an O vacancy with added 2 H near the interface of amorphous Al2O3 on amorphous In3GaZn2O8, 6.7 Å into the amorphous In3GaZn2O8 from interface 2
functional: HSE06
remark: one site in one model; shallow levels aren't counted; the passivant doesn't stay bonded at the defect; the defect moves or rebonds away from this site
charge state stable throughout the band gap of amorphous In3GaZn2O8: 4 e

an extra Mg atom in amorphous TaN, relaxed from the largest voids, mean over sites
functional: r²SCAN
remark: a learned potential made the glass
net Bader charge on Mg at the saddle point of the lowest-barrier jump: 1.67 e
Bader volume of Mg at the saddle point of the lowest-barrier hop: 5.2 Å³
magnetic moment of Mg at the saddle point of the lowest-barrier hop: 0.0 μB
distance from Mg to its nearest atom at the easiest hop's saddle: 1.97 Å

c-silicon, C on a lattice site adjacent to Co in an interstitial position, charge 0, spin 1/2, about C2v symmetry, nucleus: Si with 1 C at 1.99 Å, 1 Co at 2.37 Å and 3 Si at 2.44 to 2.46 Å, 2.37 Å from the atom with the most spin, mean of 2 alike
functional: r²SCAN on HSE06 geometries
Voronoi atomic spin population ρ: 0.015 electrons

amorphous InGaZnO4 (cooled at 3 K/ps), In atom (bonded to 5 O; 3.97 Å from the defect) at an O vacancy (charge 0; the missing O was bonded to 1 In, 1 Ga and 2 Zn; nearest metals Zn at 1.4 Å, Zn at 1.7 Å, In at 2.3 Å, Ga at 2.7 Å and Ga at 3.1 Å)
functional: LAK on r²SCAN geometries
remark: such values missed their lab check, which had only other elements; a learned potential made the glass; includes a lasting rearrangement of the glass
nuclear quadrupole interaction constant C_Q(¹¹⁵In): -102 MHz

reaction Mo((CH3)3CN)2(N(CH3)2)2* + H* → Mo((CH3)3CN)2(N(CH3)2)* + HN(CH3)2* on Mo(110) precovered with 4.6 H per nm², 1.75 nm² surface supercell
functional: harmonic transition-state theory on optB88-vdW//rev-vdW-DF2
remark: the same calculation in rev-vdW-DF2 missed its lab check on clean surfaces' barriers; the barrier may be too low, as DFT didn't follow the whole path; DFT didn't follow the whole path; may be too fast, as any rise to the separated fragments isn't counted
log10 of the forward rate constant in site⁻¹ s⁻¹ at 200 °C and unit coverages: -3.1
log10 of the forward rate constant in site⁻¹ s⁻¹ at 300 °C and unit coverages: -0.1
log10 of the forward rate constant in site⁻¹ s⁻¹ at 400 °C and unit coverages: 2.0

SiF adlayer on the Si-terminated TiSi(210) surface (b < c < a), 0.97 nm² surface supercell
functional: r²SCAN+rVV10//rev-vdW-DF2
remark: not checked against measurements
mean formation energy per adsorbate at 1.0 per nm², referenced to HF(g), SiH4(g) and H2(g): -0.97 eV
mean formation energy per adsorbate at 6.2 per nm², referenced to HF(g), SiH4(g) and H2(g): -1.55 eV
mean formation energy per adsorbate at 8.2 per nm², referenced to HF(g), SiH4(g) and H2(g): -1.50 eV
mean formation energy per adsorbate at 10.3 per nm², referenced to HF(g), SiH4(g) and H2(g): -1.47 eV
mean formation energy per adsorbate at 12.3 per nm², referenced to HF(g), SiH4(g) and H2(g): -1.38 eV
mean formation energy per adsorbate at 13.3 per nm², referenced to HF(g), SiH4(g) and H2(g): -1.28 eV

an adatom of Cu on free-standing monolayer 2H-MoSe2
functional: r²SCAN+rVV10
remark: not checked against measurements
formation energy of the neutral defect relative to bulk fcc Cu: 2.51 eV

amorphous oxide with a metal composition of In:Ga:Zn = 4:1:1, In atom (neighbours O at 2.07, 2.16, 2.18, 2.23 and 2.27 Å; nearest metal In at 3.19 Å; 2.17 Å from the defect) at an O vacancy (charge +1; the missing O was bonded to 4 In; nearest metals In at 2.2 Å, In at 2.2 Å, In at 2.3 Å, In at 2.7 Å and In at 3.8 Å)
functional: r²SCAN
remark: a learned potential made the glass; it may ionize in a larger cell; this form is never the stable one in HSE06
integrated s spin density within the atom's PAW sphere: 0.025 electrons
p-orbital spin population in the atom's PAW sphere: 0.014 electrons
d spin density integrated over the atom's PAW sphere: 0.003 electrons

bare W(110) surface, tetrakis(dimethylamido)zirconium adsorbed on a full inhibitor layer of acetic acid (bound by AcOH → C2H3O2* + ½ H2; 7.4 per nm²), less one molecule per cell,, 1.48 nm² surface unit cell
functional: optB88-vdW//r²SCAN+rVV10
remark: not checked against measurements
non-dissociative adsorption energy (negative if bound): -0.73 eV

reaction Rh(hfac)(CO)2(g) + 11/2 H2(g) → Rh(s) + CF3CHO(g) + 3 CO(g) + 2 CH4(g) + 3 HF(g), hfac: hexafluoroacetylacetonate
functional: ωB97M-V with measured sublimation enthalpies
remark: this method missed its lab check
ΔH(298 K) of reaction: -2.40 eV

single Ru atom on suspended pristine single-layer h-BN, 4% biaxial tension applied, at the top of the penetration barrier
functional: r²SCAN+rVV10
normal distance to the central plane of the 2D layer: 0.00 Å
QTAIM charge of Ru: 0.28 e
Ru magnetic moment (Hirshfeld): 1.48 μB
net spin moment: 2 μB
shortest Ru–B interatomic distance: 1.90 Å
shortest Ru–N interatomic distance: 1.95 Å

wurtzite GaN in P63mc, interstitial Ti, in the lowest form on its migration path
functional: HSE06
remark: the supercell may bias an open shell's anisotropy; not checked against measurements
P_min (q = +2, E_F at VBM), lowest principal value of the elastic dipole tensor P_ij (P > 0 for expansion): 10.4 eV
intermediate principal value of the elastic dipole tensor (positive = expansive) for charge state +2, Fermi level at the VBM: 21.6 eV
maximum principal elastic dipole, charge +2, E_F − E_VBM = 0 (positive for expansion): 21.6 eV

Ta substituting for W in free-standing monolayer 2H-WS2
functional: rev-vdW-DF2
remark: not checked against measurements
E_form (neutral) relative to body-centered cubic Ta and W: -0.42 eV

gaseous CHFBrI, name: bromofluoroiodomethane
functional: ωB97M-V//ωB97X-D3(BJ)
ionization energy without geometry relaxation: 9.84 eV

gas-phase oxidative addition Ru(Me-amd)2(CO) + HCl → RuH(Me-amd)2Cl(CO), Me-amd: N,N'-dimethylacetamidinate
functional: transition-state theory with Eckart tunneling on r²SCAN-D4//ωB97X-D3(BJ)
remark: the same calculation in ωB97M-V missed its lab check on rates; part of the path wasn't followed, so the barrier may be higher; one step's saddle wasn't found in DFT; overstated, as the saddle lies below the reactants; may be far slower at low pressure
log₁₀[k_∞(100 °C)/(cm³ molec⁻¹ s⁻¹)]: -10.6
log₁₀[k_∞(200 °C)/(cm³ molec⁻¹ s⁻¹)]: -11.0
log₁₀[k_∞(300 °C)/(cm³ molec⁻¹ s⁻¹)]: -11.3
log₁₀[k_∞(400 °C)/(cm³ molec⁻¹ s⁻¹)]: -11.5

monoclinic hafnia in P21/c, Si substituting for Hf, defect charge of -2
functional: PBEsol
minimum principal value of the onsite force-constant tensor Φ_ii of the silicon atom: 12.5 eV/Å²
middle eigenvalue of the on-site force-constant matrix of Si: 15.0 eV/Å²
on-site force constant of Si along the stiffest direction: 17.6 eV/Å²